First-principles data

Crystal & Symmetry & Method & Remark & Result & observed \\
\hline
Ca2 N4 Na1 Re1 & Pmn2$_1$, no. 31 & r²SCAN & - & calculated least direct gap 3.19 eV; calculated band gap with spin-orbit coupling 3.05 eV & - \\
As1 K2 Li4 P1 & Pmm2, no. 25 & HSE06 & - & calculated least direct gap 1.50 eV; calculated band gap with spin-orbit coupling 1.50 eV & - \\
Br6 Hg3 Te2 U1 & C2/m, no. 12 & HSE06 & - & calculated least direct gap 2.51 eV & - \\
AgTeO3 & P21/c & r²SCAN & - & calculated least direct gap 2.12 eV; calculated band gap with spin-orbit coupling 1.99 eV & - \\
Br1 S1 Sb1 & Pnma, no. 62 & HSE06 & - & calculated least direct gap 2.57 eV; calculated band gap with spin-orbit coupling 2.30 eV; calculated least direct gap with spin-orbit coupling 2.47 eV & band gap = 2.2 eV (single crystal, photoconductivity spectrum) \\
C$_8$H$_5$NiS$_3$Se$_2$ & P2$_1$, no. 4 & HSE06 & - & calculated least direct gap 1.45 eV & - \\
B1 Mg2 O5 Sc1 & Pbam, no. 55 & r²SCAN & - & calculated least direct gap 5.27 eV & - \\
C$_{10}$H$_6$Cl$_6$HgN$_2$ & P$\bar{4}$b2, no. 117 & r2SCAN+rVV10 & - & calculated least direct gap 3.37 eV; calculated band gap with spin-orbit coupling 3.14 eV & - \\
Cl8 Cs1 Mn1 Pb2 & P$\bar{1}$, no. 2 & HSE06 & - & calculated least direct gap 2.11 eV; calculated band gap with spin-orbit coupling 2.06 eV & - \\
Ba3 Ce1 O9 V2 & C2, no. 5 & HSE06 & - & calculated least direct gap 2.74 eV & - \\
Cu2 Hf1 S1 Te2 & C2/m, no. 12 & HSE06 & - & calculated least direct gap 1.19 eV; calculated band gap with spin-orbit coupling 0.88 eV; calculated least direct gap with spin-orbit coupling 1.13 eV & - \\
Cl6 Nd1 Pr1 & P$\bar{6}$, no. 174 & r2SCAN+rVV10 & 4f levels left out & calculated least direct gap 4.83 eV & - \\